Relaxed structures from a DFT study of interstitial O near the interface of Al2O3 on GaN(0001)

They can include metastable forms and reference structures, such as a clean host or a free molecule. Learned potentials proposed many of the starting structures, and made any amorphous part.

A periodic cell (Al52Ga75H4N75O80), relaxed in HSE06:
286
Lattice="11.4785 0 0 -0.4415 11.47 0 -0.3313 -0.3754 23.6772" pbc="T T T"
N 7.854 5.49 0.031
N 0.779 10.086 0.028
N 8.732 2.451 0.111
N 2.51 4.002 0.065
N 10.94 4.784 0.12
N 4.729 6.26 0.148
N 6.531 0.179 0.217
N 0.323 1.687 0.188
N 1.667 7.061 0.248
N 6.95 8.552 0.151
N 3.884 9.363 0.166
N 10.029 7.835 0.297
N 9.143 10.883 0.284
Ga 5.148 1.483 0.664
Ga 2.147 2.192 0.69
Ga 7.344 3.732 0.666
Ga 4.296 4.463 0.731
Ga 6.536 6.735 0.743
Ga 2.53 10.628 0.727
Ga 10.463 3.009 0.769
Ga 1.212 5.24 0.793
Ga 9.565 6.003 0.799
Ga 3.467 7.572 0.799
Ga 0.331 8.359 0.83
Ga 5.644 9.837 0.792
Ga 10.956 11.337 0.791
Ga 8.29 0.727 0.851
Ga 8.67 9.083 0.892
N 5.174 1.44 2.654
N 2.102 2.2 2.659
N 10.489 2.974 2.72
N 7.388 3.721 2.668
N 4.289 4.473 2.69
N 1.213 5.26 2.735
N 6.503 6.756 2.692
N 3.423 7.561 2.736
N 5.61 9.866 2.718
N 2.519 10.629 2.69
N 10.945 11.378 2.73
N 8.28 0.683 2.779
N 9.601 6.021 2.753
N 0.343 8.335 2.766
N 8.695 9.089 2.836
Ga 3.421 0.936 3.333
Ga 0.348 1.703 3.349
Ga 5.629 3.211 3.32
Ga 2.534 3.971 3.348
Ga 7.828 5.494 3.345
Ga 4.732 6.251 3.33
Ga 6.902 8.551 3.314
Ga 6.494 0.177 3.353
Ga 8.716 2.477 3.372
Ga 10.929 4.751 3.387
Ga 1.664 7.04 3.381
Ga 10.052 7.806 3.392
Ga 3.838 9.36 3.353
Ga 0.783 10.118 3.4
Ga 9.181 10.889 3.405
N 6.5 8.41 5.185
N 6.508 0.162 5.303
N 3.419 0.941 5.297
N 0.367 1.736 5.306
N 8.735 2.447 5.328
N 5.64 3.216 5.283
N 2.518 3.972 5.306
N 10.927 4.754 5.341
N 7.85 5.502 5.299
N 4.675 6.212 5.277
N 1.674 7.018 5.327
N 10.134 7.794 5.342
N 3.745 9.363 5.299
N 0.757 10.117 5.348
N 9.273 10.955 5.344
Ga 5.186 1.446 5.94
Ga 7.41 3.716 5.944
Ga 4.28 4.456 5.923
Ga 6.431 6.651 5.927
Ga 3.43 7.552 5.939
Ga -0.034 -0.006 6.008
Ga 8.289 0.644 5.973
Ga 2.112 2.213 5.976
Ga 10.5 2.968 5.978
Ga 1.216 5.25 5.986
Ga 9.604 6.034 5.978
Ga 0.421 8.306 5.994
Ga 5.47 9.914 5.965
Ga 2.5 10.649 5.981
O 7.391 8.999 6.141
Ga 9.176 9.22 6.137
N 8.307 0.663 7.924
N 5.185 1.46 7.887
N 2.116 2.216 7.936
N 10.527 2.957 7.94
N 7.426 3.746 7.892
N 4.323 4.516 7.866
N 9.627 6.037 7.924
N 6.556 6.809 7.854
N 3.445 7.574 7.89
N 0.399 8.315 7.948
N 5.587 9.899 7.905
N 2.533 10.643 7.929
N -0.036 -0.057 7.965
N 1.228 5.262 7.959
N 8.943 9.143 8.056
Ga 7.045 8.656 8.367
Ga 6.514 0.202 8.55
Ga 8.743 2.457 8.537
Ga 5.646 3.242 8.498
Ga 2.587 3.989 8.55
Ga 7.858 5.539 8.545
Ga 4.79 6.31 8.481
Ga 3.435 0.941 8.586
Ga 0.377 1.699 8.645
Ga 10.915 4.75 8.58
Ga 1.71 7.05 8.582
Ga 10.142 7.774 8.648
Ga 3.855 9.366 8.552
Ga 0.804 10.095 8.63
Ga 9.245 10.941 8.65
N 5.646 3.266 10.422
N 4.805 6.331 10.401
N 7.023 8.687 10.366
N 6.499 0.256 10.494
N 3.411 0.938 10.541
N 8.75 2.47 10.474
N 2.618 3.99 10.51
N 7.834 5.546 10.505
N 3.859 9.381 10.487
N 0.367 1.656 10.639
N 10.89 4.749 10.553
N 1.719 7.033 10.566
N 10.108 7.748 10.582
N 0.816 10.029 10.595
N 9.239 10.927 10.583
Ga 7.403 3.737 11.046
Ga 1.236 5.224 11.01
Ga 6.543 6.907 11.02
Ga 5.66 9.917 11.025
Ga 10.484 2.938 11.144
Ga 4.399 4.571 11.066
Ga 3.512 7.59 11.083
Ga 8.792 9.121 11.07
Ga 8.278 0.697 11.186
Ga 5.165 1.53 11.159
Ga 2.145 2.231 11.216
Ga 2.557 10.626 11.217
Ga -0.043 -0.178 11.323
Ga 9.55 6.021 11.281
Ga 0.37 8.245 11.279
H 8.268 0.69 12.725
O 1.093 5.042 12.84
O 6.618 7.416 12.792
O 4.823 1.941 12.927
O 7.323 3.394 12.871
O 4.767 4.777 12.916
O 3.905 7.507 12.88
O 9.103 8.977 12.911
O 5.362 9.988 12.851
O 1.845 2.477 13.056
O 10.394 3.011 13.081
O 9.042 6.139 13.137
O -0.216 10.725 13.11
O 2.583 10.851 13.106
O 0.252 7.869 13.185
Al 8.168 7.688 13.644
Al 5.606 3.311 13.736
Al 0.503 3.603 13.792
Al 5.327 8.376 13.783
Al 8.721 2.908 13.884
Al 4.041 6.075 13.912
Al 4.204 10.873 13.914
Al 0.843 6.384 13.951
Al 10.59 9.222 14.068
Al 1.15 11.159 14.329
Al 2.824 2.421 14.553
O 8.653 1.338 14.756
O -0.291 5.239 14.826
O 2.443 6.202 14.756
O 6.988 8.618 14.837
Al 9.335 5.742 14.916
O 5.519 0.472 15.002
O 4.119 3.594 15.003
O 5.111 6.862 15.038
O 4.284 9.413 14.958
O 9.647 7.628 15.103
O 0.414 0.801 15.18
O 3.018 0.773 15.244
O 6.653 2.979 15.219
O 8.973 4.023 15.181
O 0.72 9.646 15.247
O 9.454 10.256 15.213
Al 10.145 0.513 15.371
O 1.34 3.166 15.368
Al 7.014 1.173 15.578
O 7.533 5.942 15.673
Al 7.974 9.64 15.926
Al 6.513 7.327 16.114
Al 7.461 4.221 16.289
Al 4.487 0.841 16.491
Al 2.426 6.492 16.504
O 7.25 11.088 16.537
Al 0.618 1.982 16.642
Al -0.156 5.067 16.627
Al 4.078 9.156 16.645
Al 4.345 3.957 16.732
O 10.324 1.451 16.844
O 2.592 8.218 16.835
O 0.751 6.503 16.88
Al 0.977 9.093 16.891
O 9.735 5.825 16.963
Al 9.617 7.608 17.015
O 7.972 8.282 17.075
O 6.141 1.428 17.191
O 3.812 2.367 17.29
O 5.327 8.049 17.341
O 5.92 4.514 17.374
O 3.229 5.215 17.414
O 10.767 8.895 17.437
O 3.97 10.748 17.447
O -0.01 3.564 17.516
O 8.501 3.821 17.773
Al 9.546 2.455 18.029
Al 7.139 0.353 18.058
O 1.495 1.401 18.13
O 1.546 9.851 18.474
O 8.483 1.174 18.747
Al 9.056 5.358 18.695
Al 3.288 2.321 18.975
O 9.689 7.218 19
Al 5.063 7.679 19.057
Al 10.262 9.303 19.113
Al 1.52 -0.024 19.205
Al 5.884 4.639 19.201
O 5.896 10.788 19.237
Al 4.078 10.649 19.346
O -0.643 11.02 19.308
Al 0.296 3.467 19.385
O 2.123 3.678 19.356
Al 2.917 5.321 19.369
O 4.639 6.014 19.421
O 3.735 8.809 19.421
O 8.673 10.118 19.364
O 10.544 2.197 19.503
O 10.694 4.959 19.459
O 1.658 6.643 19.452
O 3.383 0.599 19.592
Al 1.928 8.445 19.647
Al 9.847 0.498 19.678
O 4.797 3.276 19.673
O 7.529 5.203 19.705
Al -0.212 6.667 19.819
O 6.484 8.098 19.937
Al 7.101 9.688 19.866
O 0.099 8.502 20.081
O 1.57 -0.285 21.131
O 6.723 2.096 21.345
O 0.522 3.623 21.308
O 3.033 5.136 21.292
O 3.965 10.62 21.312
O 9.305 0.625 21.412
O 3.391 2.282 21.54
O 5.796 4.774 21.524
O 2.024 8.648 21.461
Al 5.229 2.943 21.552
O 8.952 3.852 21.583
Al 7.594 5.126 21.646
O 10.767 6.319 21.561
O 7.228 9.755 21.635
Al 3.153 0.453 21.666
O 8.008 6.918 21.727
O 4.82 7.643 21.739
O 10.013 9.259 21.743
Al 0.463 9.59 21.758
Al 8.335 2.132 21.901
Al 2.223 3.642 21.851
Al 10.594 4.519 21.912
Al 6.62 8.067 21.886
Al 4.466 5.896 21.965
Al 3.649 9.002 21.99
Al 9.613 7.525 22.147
Al 8.751 10.472 22.14
H -0.035 1.295 22.846
H 6.244 -0.213 22.875
H 1.325 6.712 22.907
N 3.081 0.512 23.64
N 5.249 2.863 23.642

A periodic cell (Al104Ga150H8N150O159, charge +2, net moment 2 μB), relaxed in HSE06:
571
Lattice="11.037 11.47 0 -11.92 11.47 0 -0.3313 -0.3754 23.6772" pbc="T T T"
N -3.617 5.5 0.045
N 0.793 10.088 0.036
N -4.058 16.955 0.039
N 0.35 21.555 0.04
N 2.521 4.001 0.08
N -0.526 4.788 0.125
N -3.181 13.92 0.11
N 8.302 13.933 0.116
N 2.087 15.475 0.063
N -0.965 16.247 0.114
N 0.333 1.688 0.198
N 4.745 6.258 0.157
N 1.679 7.06 0.249
N -4.516 8.555 0.152
N 6.962 8.552 0.177
N -7.577 9.363 0.181
N 3.905 9.366 0.197
N -5.385 11.639 0.23
N -0.103 13.155 0.191
N 4.308 17.737 0.174
N -1.433 7.833 0.288
N -2.322 10.888 0.274
N 9.157 10.892 0.279
N 6.097 11.642 0.253
N 1.244 18.529 0.251
N -1.872 19.295 0.291
Ga -8.933 10.624 0.735
Ga 2.536 10.636 0.726
Ga -6.766 12.946 0.664
Ga 4.712 12.965 0.66
Ga -9.764 13.66 0.698
Ga 1.716 13.671 0.689
Ga -4.57 15.193 0.66
Ga 6.914 15.213 0.671
Ga -7.614 15.93 0.737
Ga 3.867 15.942 0.742
Ga -5.369 18.195 0.738
Ga -1.003 3.014 0.77
Ga 1.221 5.24 0.796
Ga -1.904 6.007 0.798
Ga -4.922 6.752 0.769
Ga 3.474 7.562 0.795
Ga 0.339 8.357 0.827
Ga -5.814 9.825 0.819
Ga 5.663 9.831 0.821
Ga -0.515 11.337 0.79
Ga -3.623 12.193 0.841
Ga 7.868 12.21 0.838
Ga -1.445 14.473 0.759
Ga 0.786 16.707 0.785
Ga -2.339 17.462 0.784
Ga 3.04 19.044 0.812
Ga -0.092 19.823 0.823
Ga -0.95 22.807 0.792
Ga -2.795 9.084 0.875
Ga 8.706 9.089 0.858
N 2.108 2.2 2.673
N -0.978 2.973 2.727
N 4.303 4.486 2.71
N 1.225 5.261 2.744
N -4.947 6.787 2.731
N 3.43 7.549 2.74
N -8.942 10.621 2.705
N 2.53 10.63 2.699
N -0.528 11.374 2.736
N -6.74 12.909 2.66
N 4.736 12.921 2.659
N 1.672 13.672 2.669
N -1.418 14.438 2.714
N -4.526 15.185 2.667
N 6.955 15.198 2.68
N 3.864 15.962 2.711
N 0.788 16.73 2.733
N -2.304 17.477 2.741
N -5.393 18.225 2.72
N -0.97 22.842 2.742
N -1.867 6.015 2.752
N 0.353 8.329 2.767
N -2.756 9.089 2.8
N 8.742 9.089 2.801
N 5.651 9.847 2.808
N -5.834 9.853 2.758
N -3.635 12.155 2.769
N 7.856 12.167 2.772
N 2.997 19.034 2.751
N -0.082 19.798 2.763
Ga 6.987 8.524 3.234
Ga 4.748 6.26 3.338
Ga 3.822 9.343 3.317
Ga 6.074 11.7 3.318
Ga -8.491 12.403 3.336
Ga 2.986 12.411 3.337
Ga -0.088 13.165 3.349
Ga -6.284 14.677 3.321
Ga 5.197 14.698 3.328
Ga -4.065 16.94 3.333
Ga 4.323 17.747 3.349
Ga 0.353 1.698 3.355
Ga 2.542 3.971 3.353
Ga -0.541 4.751 3.384
Ga -3.639 5.502 3.357
Ga 1.661 7.037 3.388
Ga -1.425 7.803 3.384
Ga -4.524 8.569 3.397
Ga -7.611 9.357 3.364
Ga 0.783 10.112 3.393
Ga -2.304 10.879 3.387
Ga 9.183 10.893 3.386
Ga -5.416 11.652 3.358
Ga -3.191 13.941 3.355
Ga 8.287 13.964 3.372
Ga 2.108 15.446 3.352
Ga -0.97 16.209 3.372
Ga 1.24 18.508 3.38
Ga -1.841 19.255 3.365
Ga 0.357 21.58 3.394
O 7.023 8.516 5.232
N 0.34 1.689 5.317
N 2.536 3.983 5.316
N -0.54 4.746 5.341
N -3.631 5.513 5.314
N 4.762 6.302 5.306
N 1.666 7.04 5.344
N -1.418 7.803 5.338
N -4.515 8.587 5.342
N 3.854 9.341 5.29
N -7.617 9.357 5.317
N 0.784 10.1 5.341
N -2.297 10.874 5.336
N -5.407 11.652 5.309
N 6.084 11.66 5.287
N -8.503 12.406 5.298
N 2.988 12.399 5.309
N -0.09 13.156 5.311
N -3.175 13.929 5.313
N 8.293 13.93 5.339
N -6.28 14.696 5.287
N 5.202 14.69 5.296
N 2.102 15.447 5.315
N -0.97 16.209 5.329
N -4.055 16.971 5.292
N 4.32 17.76 5.305
N 1.229 18.503 5.331
N -1.847 19.256 5.323
N 0.333 21.572 5.343
N 9.163 10.873 5.35
Ga 5.639 9.858 5.603
Ga 4.305 4.484 5.923
Ga -4.948 6.796 5.947
Ga -8.04 7.567 5.944
Ga -6.74 12.912 5.941
Ga -4.51 15.175 5.939
Ga 3.872 15.977 5.919
Ga -5.396 18.149 5.945
Ga -0.08 -0.079 5.996
Ga 2.101 2.197 5.973
Ga -0.971 2.963 5.979
Ga 1.218 5.254 5.984
Ga -1.872 6.022 5.965
Ga 3.421 7.561 5.957
Ga 0.335 8.317 5.986
Ga -2.738 9.088 5.969
Ga -5.847 9.868 5.951
Ga -8.935 10.629 5.969
Ga 2.527 10.636 5.973
Ga -0.54 11.383 5.981
Ga -3.635 12.141 5.951
Ga 7.84 12.156 5.982
Ga 4.736 12.93 5.955
Ga 1.658 13.672 5.972
Ga -1.41 14.423 5.968
Ga 6.962 15.212 5.957
Ga 0.789 16.725 5.98
Ga -2.291 17.47 5.961
Ga -0.069 19.781 5.979
Ga -3.058 20.567 5.979
N 6.013 9.533 7.48
N 2.088 2.201 7.934
N -0.958 2.951 7.942
N -4.072 3.745 7.912
N 4.307 4.519 7.867
N -1.874 6.017 7.917
N -4.937 6.818 7.892
N -8.048 7.586 7.892
N 3.418 7.584 7.912
N 0.338 8.311 7.943
N -2.72 9.088 7.92
N -5.853 9.884 7.897
N -8.955 10.635 7.917
N 2.448 10.658 7.926
N -0.554 11.385 7.936
N -3.639 12.133 7.902
N 7.824 12.14 7.945
N -6.758 12.922 7.887
N 4.702 12.995 7.909
N 1.643 13.679 7.935
N -1.409 14.421 7.927
N -4.507 15.177 7.886
N 3.855 16.016 7.864
N -2.304 17.477 7.91
N -5.353 18.202 7.868
N -0.064 19.778 7.931
N -3.072 20.531 7.904
N -0.09 -0.096 7.951
N 1.211 5.253 7.956
N 0.774 16.734 7.951
N 5.287 10.218 8.245
Ga 2.564 3.973 8.547
Ga -6.71 6.326 8.49
Ga 4.761 6.294 8.504
Ga -4.508 8.622 8.513
Ga -7.619 9.375 8.534
Ga -5.418 11.673 8.544
Ga -3.181 13.901 8.536
Ga -6.292 14.697 8.499
Ga 5.169 14.78 8.519
Ga 2.124 15.461 8.54
Ga 0.348 1.669 8.64
Ga -2.726 2.482 8.553
Ga -0.58 4.749 8.586
Ga -3.638 5.54 8.565
Ga 1.642 7.033 8.584
Ga -1.429 7.785 8.588
Ga 7.2 8.394 8.557
Ga -10.686 10.084 8.616
Ga 0.706 10.097 8.622
Ga -2.311 10.877 8.576
Ga 9.192 10.881 8.602
Ga -8.505 12.403 8.584
Ga 2.956 12.422 8.6
Ga -0.11 13.141 8.62
Ga -1.003 16.203 8.578
Ga -4.043 16.921 8.565
Ga 1.258 18.522 8.577
Ga -1.778 19.218 8.596
Ga 3.567 9.331 8.68
Ga 6.08 11.972 8.733
N -6.697 6.336 10.41
N 4.777 6.321 10.416
N -4.494 8.677 10.443
N 6.978 8.663 10.42
N -6.292 14.726 10.422
N 5.174 14.736 10.449
N -2.744 2.459 10.486
N 2.592 3.978 10.505
N -3.673 5.538 10.526
N -1.418 7.754 10.54
N -7.63 9.389 10.471
N -2.27 10.89 10.522
N 9.204 10.88 10.536
N -5.434 11.726 10.487
N -8.53 12.401 10.538
N -3.179 13.928 10.469
N 2.159 15.456 10.497
N -1.043 16.215 10.549
N -4.103 16.997 10.516
N -1.851 19.218 10.537
N 0.337 1.633 10.636
N -0.611 4.744 10.557
N 1.685 7.025 10.562
N 3.794 9.36 10.558
N -10.682 10.017 10.576
N 0.779 10.022 10.582
N 6.031 11.776 10.632
N 2.947 12.394 10.553
N -0.112 13.107 10.607
N 1.26 18.502 10.558
Ga 1.212 5.211 11.016
Ga 0.781 16.692 11.01
Ga -4.095 3.729 11.061
Ga 4.371 4.545 11.074
Ga 6.506 6.846 11.087
Ga -4.97 6.887 11.081
Ga -7.986 7.606 11.086
Ga 3.467 7.552 11.136
Ga -2.712 9.116 11.097
Ga -5.851 9.935 11.057
Ga 5.604 9.926 11.061
Ga -1.449 14.402 11.147
Ga -4.532 15.176 11.055
Ga 3.927 16.055 11.083
Ga -3.141 20.573 11.111
Ga 2.118 2.215 11.219
Ga -1.006 2.934 11.16
Ga -8.944 10.618 11.213
Ga -3.647 12.146 11.169
Ga 7.867 12.161 11.233
Ga -6.773 12.986 11.156
Ga 4.644 13.045 11.25
Ga 1.655 13.696 11.176
Ga -1.953 6.026 11.282
Ga 0.322 8.236 11.265
Ga 2.492 10.628 11.258
Ga -11.986 11.265 11.311
Ga -0.53 11.282 11.307
Ga -2.38 17.483 11.286
Ga -0.097 19.706 11.263
H -3.602 12.116 12.709
O 1.092 5.046 12.844
O -4.881 7.427 12.835
O 6.601 7.381 12.828
H 7.986 12.109 12.76
O 0.657 16.492 12.836
O 3.885 7.457 12.914
O -7.576 7.55 12.881
O -2.382 8.985 12.923
O 5.32 9.949 12.878
O -6.148 10.041 12.868
O -7.105 13.375 12.933
O -4.601 14.831 12.872
O 6.856 14.82 12.876
O -7.153 16.224 12.912
O 4.354 16.301 12.915
O -2.85 20.417 12.924
O 4.216 13.532 13
O 1.387 13.901 13.003
O 1.835 2.484 13.053
O -1.096 3.017 13.087
O -2.447 6.152 13.137
O -0.231 10.739 13.099
O -8.933 10.836 13.094
O 2.565 10.834 13.119
O -1.514 14.478 13.079
O -2.874 17.594 13.137
O -0.691 22.159 13.098
O 0.238 7.868 13.169
O -0.221 19.305 13.151
Al -3.321 7.701 13.669
Al -6.32 14.755 13.743
Al -3.768 19.127 13.686
Al 0.495 3.608 13.801
Al 5.301 8.335 13.82
Al -6.168 8.437 13.808
Al 5.164 14.842 13.779
Al 0.103 15.036 13.786
Al -2.768 2.908 13.907
Al -7.317 10.949 13.935
Al -3.185 14.38 13.884
Al 3.617 17.589 13.91
Al 0.409 17.844 13.939
Al 4.022 6.018 13.951
Al 0.834 6.39 13.954
Al 4.166 10.829 13.973
Al -0.893 9.237 14.079
Al -1.35 20.656 14.084
Al -10.351 11.095 14.328
Al 1.138 11.174 14.331
Al 2.508 13.863 14.412
Al -9.109 13.87 14.555
O 2.013 17.679 14.732
O -0.295 5.24 14.83
O 2.419 6.192 14.785
O -3.26 12.815 14.758
O 8.219 12.803 14.761
Al -2.149 5.755 14.922
O 6.959 8.605 14.852
O -4.49 8.651 14.852
O -0.704 16.719 14.851
Al -2.557 17.205 14.927
O 4.26 9.376 14.995
O -7.202 9.472 14.969
O 5.099 11.937 14.972
O -6.378 11.97 15.02
O -7.823 15.076 14.995
O 3.71 15.108 15.005
O 5.101 6.822 15.059
O -6.39 6.913 15.067
O -1.827 7.641 15.106
O -2.299 19.096 15.103
O 0.425 0.751 15.192
O -2.508 4.037 15.186
O 0.72 9.65 15.238
O 9.428 10.239 15.205
O -2.012 10.285 15.228
O -8.864 12.211 15.213
O 2.627 12.225 15.206
O -0.006 12.274 15.204
O -5.279 14.462 15.228
O 6.233 14.451 15.224
O -2.955 15.501 15.174
O 0.245 21.034 15.231
O 0.999 14.605 15.302
O 1.325 3.135 15.371
Al -1.755 12.017 15.389
Al 9.705 11.957 15.376
Al 6.583 12.638 15.581
Al -4.887 12.659 15.596
O -3.959 5.957 15.659
O -4.372 17.426 15.681
Al 7.95 9.636 15.932
Al -3.489 9.66 15.94
Al 6.496 7.315 16.138
Al -4.96 7.354 16.126
Al -4.019 4.235 16.3
Al -4.46 15.705 16.283
Al 2.399 6.482 16.536
O 7.251 11.091 16.546
Al -7.406 12.321 16.505
Al 4.057 12.317 16.486
Al 2.042 18.006 16.468
Al 0.614 1.953 16.646
Al -0.182 5.045 16.635
O -4.214 11.105 16.554
Al 0.242 13.524 16.622
Al -0.534 16.648 16.649
Al 4.057 9.143 16.687
Al -7.371 9.197 16.656
Al -7.572 15.434 16.73
Al 3.884 15.442 16.735
O -1.153 1.427 16.845
O -8.819 8.236 16.83
O -1.565 13.043 16.809
O 0.325 18.169 16.786
O 0.733 6.458 16.932
O 2.562 8.213 16.858
Al 0.978 9.136 16.896
Al 0.505 20.392 16.867
O -1.762 5.829 16.957
Al -1.849 7.614 17.029
O -2.153 17.312 16.968
Al -2.346 19.086 17.038
O -3.49 8.294 17.08
O 7.936 8.285 17.091
O -5.757 12.922 17.212
O 5.701 12.897 17.184
O -8.104 13.839 17.277
O 3.379 13.842 17.289
O 3.236 5.214 17.429
O 5.308 8.031 17.358
O -6.122 8.09 17.358
O -0.7 8.907 17.439
O -5.999 15.998 17.374
O 5.469 15.996 17.369
O 2.755 16.699 17.405
O -1.202 20.371 17.44
O -0.042 3.537 17.517
O -7.481 10.775 17.476
O 3.975 10.754 17.45
O -0.277 15.144 17.491
O -2.977 3.823 17.777
O -3.412 15.313 17.767
Al -1.912 2.465 18.022
Al -2.414 13.924 18.032
Al -4.783 11.823 18.073
Al 6.704 11.836 18.065
O -10.4 12.859 18.121
O 1.069 12.908 18.145
O -9.96 9.798 18.451
O 1.559 9.878 18.479
Al -2.421 5.363 18.7
O -3.425 12.637 18.748
O 8.052 12.655 18.746
Al -2.855 16.831 18.707
O -1.775 7.223 18.997
Al -8.657 13.777 18.955
Al 2.87 13.799 18.978
O -2.251 18.67 19.015
Al -6.409 7.692 19.063
Al 5.065 7.677 19.077
Al -1.198 9.318 19.118
Al -1.644 20.801 19.114
O 5.904 10.799 19.245
Al -10.384 11.414 19.179
Al 1.093 11.472 19.208
Al -6.038 16.104 19.201
Al 5.448 16.117 19.194
O -5.565 10.792 19.261
O -0.627 11.04 19.3
O -1.077 22.507 19.305
Al 0.295 3.472 19.395
O 2.116 3.675 19.351
Al 2.923 5.314 19.379
O -6.837 6.022 19.405
O 4.644 6.013 19.448
O -7.739 8.818 19.44
O 3.743 8.82 19.424
O -2.785 10.125 19.377
O 8.683 10.126 19.398
Al -7.382 10.654 19.371
Al 4.088 10.659 19.352
Al -0.109 14.949 19.353
O 1.724 15.157 19.397
Al 2.48 16.812 19.377
O 1.2 18.115 19.431
O -0.929 2.202 19.511
O -0.777 4.963 19.454
O 1.678 6.649 19.469
O -1.366 13.697 19.462
O -1.214 16.429 19.457
Al 1.94 8.455 19.65
O -8.539 12.06 19.598
O 2.957 12.079 19.604
Al 1.487 19.916 19.649
O -3.947 5.211 19.707
Al -2.05 11.986 19.68
Al 9.413 11.981 19.683
O -7.134 14.745 19.67
O 4.383 14.745 19.676
O -4.391 16.666 19.712
Al -0.193 6.67 19.808
Al -0.664 18.14 19.833
O -4.986 8.1 19.948
Al -4.358 9.685 19.872
Al 7.104 9.699 19.88
O 6.486 8.108 19.952
O 0.117 8.511 20.077
O -0.354 19.97 20.094
O -10.343 11.166 21.128
O 1.139 11.198 21.137
O 0.528 3.625 21.317
O 3.037 5.127 21.305
O -7.507 10.623 21.329
O 3.978 10.625 21.327
O -5.194 13.566 21.346
O 0.093 15.085 21.301
O 2.599 16.634 21.306
O -2.593 12.11 21.408
O 8.874 12.106 21.418
O 6.292 13.565 21.362
O -9.45 8.634 21.47
O 2.037 8.658 21.473
Al -6.694 14.407 21.543
O -6.12 16.236 21.536
O 5.361 16.251 21.538
O -2.519 3.865 21.59
Al -3.88 5.136 21.649
O -0.694 6.324 21.555
O -4.232 9.758 21.641
O -8.526 13.746 21.552
O 2.976 13.759 21.553
Al 4.802 14.42 21.55
O -2.963 15.321 21.583
Al -4.323 16.591 21.64
O -1.152 17.78 21.565
O -3.458 6.923 21.731
O -6.649 7.644 21.75
O -1.444 9.266 21.743
O 7.228 9.76 21.654
Al -8.769 11.918 21.667
Al 2.726 11.933 21.667
O -3.914 18.387 21.741
O 4.825 7.645 21.759
Al 0.476 9.599 21.76
Al 1.797 15.12 21.833
O -1.901 20.728 21.762
Al 0.028 21.052 21.764
Al 2.228 3.635 21.862
Al -0.875 4.528 21.915
Al -4.849 8.07 21.89
Al 6.624 8.07 21.891
Al -3.582 13.603 21.9
Al 7.906 13.613 21.903
Al -1.314 15.976 21.9
Al 4.473 5.891 21.962
Al -7.823 9 21.998
Al 3.66 9.01 22.007
Al 4.036 17.372 21.99
Al -1.85 7.529 22.137
Al -2.709 10.48 22.13
Al 8.762 10.479 22.13
Al -2.301 18.991 22.14
H -0.455 12.76 22.849
H -0.023 1.294 22.856
H 1.333 6.708 22.908
H -5.682 11.23 22.888
H 5.8 11.227 22.911
H 0.914 18.182 22.91
N 2.652 11.985 23.648
N -8.835 11.978 23.651
N -6.666 14.328 23.652
N 4.821 14.34 23.658
